{"compound": "(100) BiSi2NbO8 surface", "space_group": "#119", "system": "6.9 Å film", "method": "GGA-PBE", "mean distance to the nearest neighbour [Å]": 1.737, "distance between the film's outermost nuclei [Å]": 5.911, "shortest distance between two atoms [Å]": 1.613}
{"compound": "ordered W0.5Mo0.5SSe", "space_group": "#187", "system": "Nb_W defect, 1 in 4", "method": "PET-OMat-S (machine-learned potential)", "remark": "doubtful: it includes the strain energy of another functional's geometry", "substitution energy [eV]": -1.0}
{"compound": "ordered Si0.75Ge0.25O2", "space_group": "#5", "system": "neutral v_O defect (site 3 of 4), 48-atom cell", "method": "GGA-PBEsol", "mean outward shift of the defect site's first shell of neighbours [Å]": -0.276, "largest shift of a host atom [Å]": 0.923}
{"compound": "(100) LiAuO surface", "space_group": "#139", "system": "9.2 Å film", "method": "rev-vdW-DF2", "remark": "doubtful: it includes the strain energy of another functional's geometry", "surface energy [J/m²]": 1.8}
{"compound": "Ni2Al5", "space_group": "#166", "method": "PET-OMat-S (machine-learned potential)", "formation energy [eV per atom]": -0.3}
{"compound": "(110) alpha-Sn surface", "space_group": "#227", "system": "9.3 Å film, hydrogen-capped", "method": "GGA-PBEsol", "surface energy relative to the bulk and H2 molecules [J/m²]": 0.479}
{"compound": "Fe2PtNi3", "space_group": "#123", "method": "GGA-PBEsol", "transverse speed of sound in a polycrystal [km/s]": 2.877, "elastic Debye temperature [K]": 423.5}
{"compound": "SnSi3C4", "space_group": "P3m1", "method": "GGA-PBE", "calculated smallest direct gap [eV]": 2.576}
{"compound": "ScSbSeTe2", "space_group": "R3m", "system": "sheet, 2 layers", "method": "PBE+D3(BJ)", "remark": "doubtful", "electron affinity [eV]": 3.3}
{"compound": "InAs", "system": "(110) film, about 9 Å thick, with N for the outermost As", "method": "PBE+D4", "ionization potential [eV]": 4.8}
{"compound": "(110) MgSc2Al surface", "space_group": "#225", "system": "4.9 Å film", "method": "GGA-PBEsol", "density of states within about 0.2 eV of the Fermi level [states/eV per atom]": 1.518}
{"compound": "CsRbSnClI5", "space_group": "Imm2", "method": "AM05", "mean electron effective mass [electron masses]": 0.29}
{"compound": "(11-20) ordered Cs3OI0.5Cl0.5 surface", "space_group": "#187", "system": "8.1 Å film", "method": "DFT-LDA", "electron affinity [eV]": 1.4}
{"compound": "Ge3Si3N8", "space_group": "C2", "system": "neutral N vacancy (site 3 of 4), 28-atom cell", "method": "GGA-PBEsol", "calculated widest gap near the Fermi level [eV]": 1.212, "calculated gap between filled and empty levels [eV]": 0.163}
{"compound": "MoWO6", "space_group": "P4mm", "system": "neutral O interstitial, 32-atom cell", "method": "GGA-PBEsol", "net spin moment of the cell [μB]": 2, "largest spin moment on one atom [μB]": 1.052}
{"compound": "Cs2Rb2Au7Sn2", "space_group": "#160", "method": "LAK", "remark": "doubtful: it includes the strain energy of another functional's geometry", "energy of mixing from Cs4Au7Sn2 and Rb4Au7Sn2 in the R-3m structure [meV/atom]": 0.408}